{"compound": "first intermediate in the aqueous cleavage of the Si-O bond of Si(CH2OH)(OH)2-OSiH3 (a cluster model of a low-k film or a silane's monolayer) by H3PO4", "system": "3 further explicit waters, etchant at 1 mol/L, associative path; at this point: adduct", "method": "ωB97M-V/SMD//B3LYP-D4", "Wiberg bond index of the Si–O bond to the leaving group": 0.57, "intrinsic atomic orbital partial charge on the central silicon atom [e]": 1.75, "charge of the departing O atom in the intrinsic atomic orbital basis [e]": -1.03}
{"compound": "first transition state in the aqueous cleavage of the Si-O bond of Si(CH2CH2CF3)(OH)2-OSiH3 (a cluster model of a low-k film or a silane's monolayer) by HF", "system": "3 further explicit waters, etchant at 1 mol/L, associative path; at this point: Si-F forms and H transfer", "method": "ωB97M-V/SMD//B3LYP-D4", "Wiberg bond index of the Si–O bond to the leaving group": 0.63, "intrinsic atomic orbital partial charge on the central silicon atom [e]": 1.82, "charge of the departing O atom in the intrinsic atomic orbital basis [e]": -1.03, "WBI(Si–F, forming)": 0.22}
{"compound": "first intermediate in the aqueous cleavage of the Si-O bond of Si(NH2)3-OSiH3 (a cluster model of silicon oxynitride) by HO2⁻ (keeping its O-O bond)", "system": "3 further explicit waters, etchant at 1 mol/L, associative path; at this point: adduct", "method": "ωB97M-V/SMD//B3LYP-D4", "Wiberg bond index of the Si–O bond to the leaving group": 0.47, "intrinsic atomic orbital partial charge on the central silicon atom [e]": 1.74, "charge of the departing O atom in the intrinsic atomic orbital basis [e]": -1.02}
{"compound": "first transition state in the aqueous cleavage of the Si-O bond of Si(OH)3-OPO(OH)2 (a cluster model of phosphosilicate glass) by OH⁻ with N(CH3)4⁺", "system": "3 further explicit waters, etchant at 1 mol/L, its parts already together, associative path; at this point: Si-O forms and H transfer", "method": "ωB97M-V/SMD//B3LYP-D4", "Wiberg bond index of the Si–O bond to the leaving group": 0.60, "intrinsic atomic orbital partial charge on the central silicon atom [e]": 1.87, "charge of the departing O atom in the intrinsic atomic orbital basis [e]": -0.99, "WBI(Si–O, forming)": 0.46}